Computed values

## Nb2B3 (Cmcm), (001) surface, 7.8 Å film
HSE12s results
E_vac − EF: 4.13 eV

## tetragonal TiNb2As(110) slab (I-4, no. 82), 14.4 Å thick film
GGA-PBEsol results
E_vac − EF: 3.58 eV

## Ni6Ge2Si (P-62m), (10-10) surface, 22.2 Å film
HSE06 hybrid DFT results
E_vac − EF: 4.86 eV

## monoclinic MnFeS3(110) slab (P21/m, no. 11), 11.2 Å thick film
GGA-PBEsol results
remark: doubtful
E_vac − EF: 4.38 eV

## Ti2TaMo3 (P4mm), (110) surface, 6.7 Å film
r2SCAN meta-GGA results
E_vac − EF: 4.63 eV

## PdIn2 (Fm-3m), (111) surface, 18.3 Å film
GGA-PBEsol results
E_vac − EF: 4.10 eV

## orthorhombic Pb3S2Se(100) slab (Immm, no. 71), 6.3 Å thick film
DFT-LDA results
E_vac − EF: 4.63 eV

## ScCuIn (P-62m), (10-10) surface, 19.0 Å film
r2SCAN+SOC results
E_vac − EF: 3.77 eV

## rhombohedral BaRh2Zn(11-20) slab (R3m, no. 160), 4.4 Å thick film
GGA-PBEsol results
E_vac − EF: 3.92 eV

## orthorhombic ZrPtGe(001) slab (Pnma, no. 62), 15.3 Å thick film
optB86b-vdW results
E_vac − EF: 4.22 eV

## monoclinic BaMg3Ga2(110) slab (C2/m, no. 12), 8.8 Å thick film
MS1 results
E_vac − EF: 2.96 eV

## orthorhombic TaNbW6(100) slab (Imm2, no. 44), 7.9 Å thick film
vdW-DF2 results
E_vac − EF: 3.78 eV

## orthorhombic V9Cu(010) slab (Cmmm, no. 65), 7.9 Å thick film
HSE03 results
E_vac − EF: 4.56 eV

## fluorite-type PtSn2(311) slab, 5.8 Å thick film
DFT-LDA results
remark: doubtful
E_vac − EF: 4.58 eV

## CoPt3Cu2 (Pmm2), (110) surface, 6.5 Å film
GGA-PBEsol results
E_vac − EF: 5.44 eV

## monoclinic NiV2S4(010) slab (C2/m, no. 12), 7.9 Å thick film
TASK results
E_vac − EF: 4.99 eV